Within DFT-r2SCAN, La2Ni3RhAs4 (P-4m2) (remark: metallic, and in good metals electrons carry most of the heat) is found to have a ratio of bulk modulus to shear modulus of 2.22, a compressional wave velocity of 4.95 km s⁻¹, a transverse acoustic velocity of 2.62 km s⁻¹, an average speed of sound of 2.93 km s⁻¹, a characteristic Debye temperature Θ of 337 K and a minimal lattice thermal conductivity (k_min) of 0.84 W/mK. NaInSe2 (R-3m) was studied in DFT-r2SCAN, where its ratio of bulk modulus to shear modulus equals 1.62, its compressional wave velocity equals 3.95 km s⁻¹, its transverse acoustic velocity equals 2.30 km s⁻¹, its average speed of sound equals 2.55 km s⁻¹, its characteristic Debye temperature Θ equals 263 K and its minimal lattice thermal conductivity (k_min) equals 0.57 W/mK. CaSc2Mg3 (P4/mmm) was studied in DFT-r2SCAN (remark: metallic, and in good metals electrons carry most of the heat), where its ratio of bulk modulus to shear modulus equals 1.61, its compressional wave velocity equals 5.83 km s⁻¹, its transverse acoustic velocity equals 3.40 km s⁻¹, its average speed of sound equals 3.77 km s⁻¹, its characteristic Debye temperature Θ equals 380 K and its minimal lattice thermal conductivity (k_min) equals 0.81 W/mK. Within r2SCAN+rVV10, rhombohedral Sr6P3N (R-3, no. 148) is found to have a ratio of bulk modulus to shear modulus of 2.67, a compressional wave velocity of 3.97 km s⁻¹, a transverse acoustic velocity of 1.99 km s⁻¹, an average speed of sound of 2.23 km s⁻¹, a characteristic Debye temperature Θ of 211 K and a minimal lattice thermal conductivity (k_min) of 0.45 W/mK. Within DFT-r2SCAN, orthorhombic titanium zinc nitride (Ti2ZnN) (Cmcm, no. 63) (remark: metallic, and in good metals electrons carry most of the heat) is found to have a ratio of bulk modulus to shear modulus of 1.48, a compressional wave velocity of 7.36 km s⁻¹, a transverse acoustic velocity of 4.39 km s⁻¹, an average speed of sound of 4.86 km s⁻¹, a characteristic Debye temperature Θ of 622 K and a minimal lattice thermal conductivity (k_min) of 1.7 W/mK. cubic zinc tantalum nitride (ZnTa2N4) (Fd-3m, no. 227) was studied in DFT-r2SCAN, where its ratio of bulk modulus to shear modulus equals 1.74, its compressional wave velocity equals 6.38 km s⁻¹, its transverse acoustic velocity equals 3.64 km s⁻¹, its average speed of sound equals 4.04 km s⁻¹, its characteristic Debye temperature Θ equals 527 K and its minimal lattice thermal conductivity (k_min) equals 1.5 W/mK. Within DFT-r2SCAN, Ti6InBi (Pm-3) (remark: metallic, and in good metals electrons carry most of the heat) is found to have a ratio of bulk modulus to shear modulus of 1.77, a compressional wave velocity of 5.29 km s⁻¹, a transverse acoustic velocity of 3.00 km s⁻¹, an average speed of sound of 3.33 km s⁻¹, a characteristic Debye temperature Θ of 374 K and a minimal lattice thermal conductivity (k_min) of 0.89 W/mK. Within r2SCAN+U, rhombohedral Ni2Fe3TiP6O24 (R3, no. 146) (remark: metallic, and in good metals electrons carry most of the heat) is found to have a ratio of bulk modulus to shear modulus of 2.36, a compressional wave velocity of 7.70 km s⁻¹, a transverse acoustic velocity of 4.01 km s⁻¹, an average speed of sound of 4.48 km s⁻¹, a characteristic Debye temperature Θ of 584 K and a minimal lattice thermal conductivity (k_min) of 1.7 W/mK. Within DFT-r2SCAN, orthorhombic Hf-Mn compound Hf3Mn (Immm, no. 71) (remark: metallic, and in good metals electrons carry most of the heat) is found to have a ratio of bulk modulus to shear modulus of 1.75, a compressional wave velocity of 4.23 km s⁻¹, a transverse acoustic velocity of 2.41 km s⁻¹, an average speed of sound of 2.68 km s⁻¹, a characteristic Debye temperature Θ of 299 K and a minimal lattice thermal conductivity (k_min) of 0.71 W/mK. hexagonal Mg-Al compound MgAl11 (P6/mmm, no. 191) was studied in DFT-r2SCAN (remark: metallic, and in good metals electrons carry most of the heat), where its ratio of bulk modulus to shear modulus equals 3.02, its compressional wave velocity equals 6.58 km s⁻¹, its transverse acoustic velocity equals 3.15 km s⁻¹, its average speed of sound equals 3.55 km s⁻¹, its characteristic Debye temperature Θ equals 412 K and its minimal lattice thermal conductivity (k_min) equals 1.1 W/mK. BaCaTe4 (P4/nbm) was studied in r2SCAN+rVV10, where its ratio of bulk modulus to shear modulus equals 1.70, its compressional wave velocity equals 3.47 km s⁻¹, its transverse acoustic velocity equals 1.99 km s⁻¹, its average speed of sound equals 2.21 km s⁻¹, its characteristic Debye temperature Θ equals 202 K and its minimal lattice thermal conductivity (k_min) equals 0.39 W/mK. Within DFT-r2SCAN, tetragonal Fe5V2SiB2 (P4/mbm, no. 127) (remark: metallic, and in good metals electrons carry most of the heat) is found to have a ratio of bulk modulus to shear modulus of 1.47, a compressional wave velocity of 8.68 km s⁻¹, a transverse acoustic velocity of 5.18 km s⁻¹, an average speed of sound of 5.74 km s⁻¹, a characteristic Debye temperature Θ of 802 K and a minimal lattice thermal conductivity (k_min) of 2.3 W/mK. Within r2SCAN+U+rVV10, monoclinic Mn2ZrF8·6H2O (C2/c, no. 15) is found to have a ratio of bulk modulus to shear modulus of 2.88, a compressional wave velocity of 4.95 km s⁻¹, a transverse acoustic velocity of 2.41 km s⁻¹, an average speed of sound of 2.71 km s⁻¹, a characteristic Debye temperature Θ of 388 K and a minimal lattice thermal conductivity (k_min) of 1.3 W/mK. Within DFT-r2SCAN, Ti7Mn2 (C2/m) (remark: metallic, and in good metals electrons carry most of the heat) is found to have a ratio of bulk modulus to shear modulus of 2.28, a compressional wave velocity of 6.39 km s⁻¹, a transverse acoustic velocity of 3.36 km s⁻¹, an average speed of sound of 3.76 km s⁻¹, a characteristic Debye temperature Θ of 450 K and a minimal lattice thermal conductivity (k_min) of 1.2 W/mK. Within DFT-r2SCAN, hexagonal manganese ruthenium zinc phosphide (Mn3Ru3ZnP4) (P-6m2, no. 187) (remark: metallic, and in good metals electrons carry most of the heat) is found to have a ratio of bulk modulus to shear modulus of 2.60, a compressional wave velocity of 5.86 km s⁻¹, a transverse acoustic velocity of 2.96 km s⁻¹, an average speed of sound of 3.31 km s⁻¹, a characteristic Debye temperature Θ of 416 K and a minimal lattice thermal conductivity (k_min) of 1.2 W/mK. Within DFT-r2SCAN, Mg2TaAl5 (I4/mmm) (remark: metallic, and in good metals electrons carry most of the heat) is found to have a ratio of bulk modulus to shear modulus of 1.93, a compressional wave velocity of 5.90 km s⁻¹, a transverse acoustic velocity of 3.27 km s⁻¹, an average speed of sound of 3.64 km s⁻¹, a characteristic Debye temperature Θ of 421 K and a minimal lattice thermal conductivity (k_min) of 1.0 W/mK. trigonal lanthanum copper zinc phosphide (LaCuZnP2) (P3m1, no. 156) was studied in DFT-r2SCAN, where its ratio of bulk modulus to shear modulus equals 2.25, its compressional wave velocity equals 5.03 km s⁻¹, its transverse acoustic velocity equals 2.66 km s⁻¹, its average speed of sound equals 2.97 km s⁻¹, its characteristic Debye temperature Θ equals 329 K and its minimal lattice thermal conductivity (k_min) equals 0.80 W/mK. Within DFT-r2SCAN, monoclinic Mg-Pd compound Mg2Pd5 (C2/c, no. 15) (remark: metallic, and in good metals electrons carry most of the heat) is found to have a ratio of bulk modulus to shear modulus of 2.99, a compressional wave velocity of 4.65 km s⁻¹, a transverse acoustic velocity of 2.24 km s⁻¹, an average speed of sound of 2.51 km s⁻¹, a characteristic Debye temperature Θ of 301 K and a minimal lattice thermal conductivity (k_min) of 0.82 W/mK. Within r2SCAN+rVV10, triclinic C14H14N4O6 (P-1, no. 2) is found to have a ratio of bulk modulus to shear modulus of 2.33, a compressional wave velocity of 3.71 km s⁻¹, a transverse acoustic velocity of 1.94 km s⁻¹, an average speed of sound of 2.17 km s⁻¹, a characteristic Debye temperature Θ of 311 K and a minimal lattice thermal conductivity (k_min) of 0.98 W/mK. Within DFT-r2SCAN, LaNi4Sb2 (P42/mnm) (remark: metallic, and in good metals electrons carry most of the heat) is found to have a ratio of bulk modulus to shear modulus of 2.58, a compressional wave velocity of 4.60 km s⁻¹, a transverse acoustic velocity of 2.32 km s⁻¹, an average speed of sound of 2.61 km s⁻¹, a characteristic Debye temperature Θ of 301 K and a minimal lattice thermal conductivity (k_min) of 0.77 W/mK. Within DFT-r2SCAN, orthorhombic iridium copper boride (Ir4CuB3) (Pmmm, no. 47) (remark: metallic, and in good metals electrons carry most of the heat) is found to have a ratio of bulk modulus to shear modulus of 2.63, a compressional wave velocity of 5.17 km s⁻¹, a transverse acoustic velocity of 2.60 km s⁻¹, an average speed of sound of 2.91 km s⁻¹, a characteristic Debye temperature Θ of 387 K and a minimal lattice thermal conductivity (k_min) of 1.1 W/mK. LaCoAsN (P4/nmm) was studied in DFT-r2SCAN (remark: metallic, and in good metals electrons carry most of the heat), where its ratio of bulk modulus to shear modulus equals 1.83, its compressional wave velocity equals 5.72 km s⁻¹, its transverse acoustic velocity equals 3.22 km s⁻¹, its average speed of sound equals 3.58 km s⁻¹, its characteristic Debye temperature Θ equals 425 K and its minimal lattice thermal conductivity (k_min) equals 1.1 W/mK. Within r2SCAN+rVV10, orthorhombic Ti2CBi (Pmmn, no. 59) (remark: metallic, and in good metals electrons carry most of the heat) is found to have a ratio of bulk modulus to shear modulus of 1.81, a compressional wave velocity of 3.98 km s⁻¹, a transverse acoustic velocity of 2.25 km s⁻¹, an average speed of sound of 2.50 km s⁻¹, a characteristic Debye temperature Θ of 286 K and a minimal lattice thermal conductivity (k_min) of 0.70 W/mK. LiZnSb (F-43m) was studied in DFT-r2SCAN, where its ratio of bulk modulus to shear modulus equals 1.50, its compressional wave velocity equals 4.21 km s⁻¹, its transverse acoustic velocity equals 2.50 km s⁻¹, its average speed of sound equals 2.77 km s⁻¹, its characteristic Debye temperature Θ equals 298 K and its minimal lattice thermal conductivity (k_min) equals 0.67 W/mK. monoclinic Mn2Na3SbO6 (C2/m, no. 12) was studied in r2SCAN+U, where its ratio of bulk modulus to shear modulus equals 1.72, its compressional wave velocity equals 6.19 km s⁻¹, its transverse acoustic velocity equals 3.54 km s⁻¹, its average speed of sound equals 3.93 km s⁻¹, its characteristic Debye temperature Θ equals 516 K and its minimal lattice thermal conductivity (k_min) equals 1.4 W/mK. Within DFT-r2SCAN, orthorhombic yttrium bismuth ruthenium oxide (YBi2RuO8) (Cmmm, no. 65) (remark: metallic, and in good metals electrons carry most of the heat) is found to have a ratio of bulk modulus to shear modulus of 2.25, a compressional wave velocity of 5.55 km s⁻¹, a transverse acoustic velocity of 2.93 km s⁻¹, an average speed of sound of 3.27 km s⁻¹, a characteristic Debye temperature Θ of 406 K and a minimal lattice thermal conductivity (k_min) of 1.1 W/mK. rhombohedral strontium copper fluoride (SrCuF6) (R-3m, no. 166) was studied in DFT-r2SCAN, where its ratio of bulk modulus to shear modulus equals 3.57, its compressional wave velocity equals 4.52 km s⁻¹, its transverse acoustic velocity equals 2.04 km s⁻¹, its average speed of sound equals 2.30 km s⁻¹, its characteristic Debye temperature Θ equals 297 K and its minimal lattice thermal conductivity (k_min) equals 0.90 W/mK. Within DFT-r2SCAN, monazite-type strontium chromate is found to have a ratio of bulk modulus to shear modulus of 2.14, a compressional wave velocity of 5.03 km s⁻¹, a transverse acoustic velocity of 2.70 km s⁻¹, an average speed of sound of 3.01 km s⁻¹, a characteristic Debye temperature Θ of 369 K and a minimal lattice thermal conductivity (k_min) of 0.98 W/mK. Within r2SCAN+rVV10, triclinic AlSb2Se2Cl4 (P-1, no. 2) is found to have a ratio of bulk modulus to shear modulus of 2.40, a compressional wave velocity of 2.45 km s⁻¹, a transverse acoustic velocity of 1.27 km s⁻¹, an average speed of sound of 1.42 km s⁻¹, a characteristic Debye temperature Θ of 137 K and a minimal lattice thermal conductivity (k_min) of 0.29 W/mK. Within r2SCAN+U+rVV10, NiMnI4 (R-3m) is found to have a ratio of bulk modulus to shear modulus of 1.73, a compressional wave velocity of 2.66 km s⁻¹, a transverse acoustic velocity of 1.52 km s⁻¹, an average speed of sound of 1.69 km s⁻¹, a characteristic Debye temperature Θ of 158 K and a minimal lattice thermal conductivity (k_min) of 0.32 W/mK. Within DFT-r2SCAN, orthorhombic Ba-Ca-Zn compound BaCa2Zn4 (Immm, no. 71) (remark: metallic, and in good metals electrons carry most of the heat) is found to have a ratio of bulk modulus to shear modulus of 2.51, a compressional wave velocity of 3.40 km s⁻¹, a transverse acoustic velocity of 1.73 km s⁻¹, an average speed of sound of 1.94 km s⁻¹, a characteristic Debye temperature Θ of 192 K and a minimal lattice thermal conductivity (k_min) of 0.42 W/mK. tetragonal hafnium zirconium indium carbide (HfZr2InC) (P4/mmm, no. 123) was studied in DFT-r2SCAN (remark: metallic, and in good metals electrons carry most of the heat), where its ratio of bulk modulus to shear modulus equals 1.77, its compressional wave velocity equals 5.40 km s⁻¹, its transverse acoustic velocity equals 3.07 km s⁻¹, its average speed of sound equals 3.41 km s⁻¹, its characteristic Debye temperature Θ equals 382 K and its minimal lattice thermal conductivity (k_min) equals 0.91 W/mK.